Computed values

r2SCAN gives BaZnGaAl₂ (I4mm) a V/N of 22.2 Å³/atom.